Calculated properties

Crystal, Symmetry, Case, Theory, Remark, Result
"thermal ALD of Mo on Mo(111) from MoOCl4, then O2, then H2", -, "doses: 10 Pa for 2 s then 100 Pa for 10 s then 100 Pa for 10 s, with 5 s purges", a mean-field microkinetic model on r2SCAN+rVV10//rev-vdW-DF2 (worse than guessing on published processes), "this model missed its lab check; saturation is unsure, as dense layers rebuild the surface; no growth of Mo, with solid MoO2 favoured; that may be false, as this functional puts deposition too far uphill", net Mo growth per cycle (100 °C) 0.00 atoms/nm²; net Mo growth per cycle (200 °C) 0.00 atoms/nm²; net Mo growth per cycle (300 °C) 0.00 atoms/nm²
Ti(0001) bearing 5.1 terrace Cl per nm², -, "etch step *TiCl2 + *Cl → TiCl3(g) (the Ti is an adatom, and takes Cl from the terrace), 1.19 nm² surface cell", RPBE//r2SCAN+rVV10, not checked against measurements; its electronic state is in doubt; r2SCAN+rVV10's magnetism here may be an artefact; the open-shell product is less sure; the product is barely a minimum, desorption energy of the gaseous product 2.84 eV
gas-phase dissociative electron attachment e⁻ + GaMe2(SH) → GaMe2 + SH⁻, -, -, r2SCAN-D4//ωB97X-D3(BJ), not checked against measurements, thermochemical threshold energy at 0 K 1.54 eV
polar orthorhombic (Pca21) Hf0.5Zr0.5O2 with Ge on 6.25% of the cation sites, -, "(111) film at -1% biaxial strain, one quasi-random Hf15Zr15Ge2O64 cell", r2SCAN+rVV10, -, effective coordination number of O 3.2; mean bond length of O 2.104 Å
reaction Cu(hfac)2(g) + 6 Al(CH3)2Cl(g) → CuAl(s) + 2 Al(hfac)(CH3)2(g) + 3 Al(CH3)Cl2(g) + 5 CH3(g), -, hfac: hexafluoroacetylacetonate, rev-vdW-DF2, "this method missed its lab check, putting depositions too far uphill", electronic reaction energy 4.16 eV; reaction free energy with each gas at 1 bar (200 °C) 2.11 eV; reaction free energy with each gas at 1 bar (300 °C) 1.76 eV; reaction free energy with each gas at 1 bar (400 °C) 1.41 eV
"Pb adatom on free-standing graphene with a H-passivated six-atom pore (one ring missing), one H on each of the 6 rim atoms", -, -, r2SCAN+rVV10, this method missed its lab check, "binding energy (at its deepest site, against the free atom, positive if bound) 1.03 eV; energy relative to the free atom (at the transition state for passing through) 0.89 eV; energy relative to bulk Pb (at its deepest site) 2.07 eV; energy relative to bulk Pb (at the transition state for passing through) 4.00 eV; energy relative to an adatom on the pristine sheet (at its deepest site) -0.56 eV; energy relative to an adatom on the pristine sheet (at the transition state for passing through) 1.37 eV"
HfZrO4, Pc, "Cu on Hf's site, polar orthorhombic phase, Hf and Zr in alternate (001) planes, charge +2, spin 3/2, about C1 symmetry, nucleus: O with 1 Zr at 2.22 Å, 1 Hf at 2.25 Å and 1 O at 2.50 Å, with the most spin", DD-PBE0 on HSE06 geometries, "a lower, rearranged state exists", isotropic ¹⁷O hyperfine coupling a -15.4 MHz; axial ¹⁷O hyperfine coupling b (A∥ = a + 2b) -42.7 MHz; quadrupole coupling eQVzz/h of ¹⁷O -15.1 MHz; net spin on the atom (in its Voronoi cell) 0.908 electrons
2H-aluminum nitride, -, "O in an interstitial position (O_i), charge -2, atom: Al with 1 O at 1.79 Å and 4 N at 1.96 to 2.01 Å, 1.8 Å from the defect", r²SCAN, -, Bader charge of Al (ground state) 2.42 e; change in the Bader charge of Al (from the perfect crystal) 0.02 e
gas-phase dissociative ionization e⁻ + tBuI → CH3CICH3⁺ + CH3 + 2 e⁻, -, parent molecule: tert-butyl iodide, ωB97M-V//ωB97X-D3(BJ), -, thermochemical threshold energy at 0 K 10.78 eV
amorphous Al2O3 surface at a coverage of 7.2 OH per nm², -, "surface O atom (bonded to H and 2 Al; donating an H bond to O; 2.5 Å below the adsorbate-free surface's top heavy atom) beside intact adsorbed InCl3, θ = 0.90 nm⁻²", PBEsol ΔSCF on r2SCAN+rVV10 geometries, "its lab check passed, but had no case like this; one small patch, and a learned potential made the glass; the surface is metastable, as it has a lower form; a bond of the surface opens", "core-level O 1s binding energy (from the vacuum level of the adsorbate-free surface, calibrated to one measured line) 537.80 eV; core-level O 1s binding-energy shift (relative to the substrate's own line) 1.76 eV"
interstitial O in amorphous InGaZnO4 (cooled at 270 K/ps), -, "at a site where it rests at charge 0 as a peroxide ion, with O bonded to Ga at 1.84 Å, Zn at 2.01 Å, and O bonded to In at 2.13 Å", HSE06, "a learned potential made the glass; not checked against measurements, and a related check on crystals missed; the RPA puts such levels lower in energy; one site in one model", transition level below conduction band (0/-2) 0.99 eV
In-Ga-O in the amorphous phase (In:Ga at. ratio 1:2), -, "O atom (bonded to 2 In and 1 Ga; to 1 In and 2 Ga without the defect; 2.31 Å from the defect) at interstitial H (charge -1; as a hydroxyl; nearest metals Ga at 2.5 Å, In at 2.6 Å, Ga at 2.6 Å, In at 2.8 Å and Ga at 2.9 Å)", HSE06 on r2SCAN geometries, "such values missed their lab check; a learned potential made the glass; metals trap two of the electrons, and in HSE06 such forms are almost never as stable as charge +1; includes a lasting rearrangement of the glass", quadrupole coupling C_Q of ¹⁷O 6.80 MHz